First-principles data

[DFT-PBEsol] amorphous SiO2 with 4.1 OH per nm², band of the rock of CH3 bonded to O (4 modes per cell) at the reacting site after the step O-H* + SiPh(OMe)3 → O-SiPh(OMe)2* + MeOH, 1.5 nm² cell (remark: not checked against measurements; one small patch, and a learned potential made the glass; the product may have lower forms): absolute IR intensity A per cell (E-field perpendicular to the surface) = 14 km/mol
[rev-vdW-DF2] silicon (001) (clean, 2x1 reconstruction), band of the bend of SiH bonded to two Cl and Ge (the higher in wavenumber of 2 such; one mode per cell) at the reacting site after the step SiH2Cl2(g) → SiHCl2* + H* (at the two atoms of one dimer (bare Ge and bare Ge)), 2.4 nm² cell (remark: not checked against measurements; the product may have lower forms): absolute IR intensity A per cell (E-field perpendicular to the surface) = 0.3 km/mol